{"compound": "wurtzite AlN", "system": "Li–Sc complex (Li_Al–Sc_Al), charge -1, spin 1/2, about Cs symmetry, nucleus: Sc with 5 N at 2.03 to 2.78 Å, part of the defect, 2.05 Å from the atom with the most spin", "method": "HSE", "remark": "transition-metal guests' couplings missed their lab check", "⁴⁵Sc hyperfine tensor eigenvalue closest to zero [MHz]": -9.98, "eigenvalue of the hyperfine matrix A(⁴⁵Sc) with the middle absolute value [MHz]": -23.6, "scandium-45 principal hyperfine parameter of greatest magnitude [MHz]": -23.7, "⁴⁵Sc contact hyperfine coupling due to core spin polarization [MHz]": 0.01}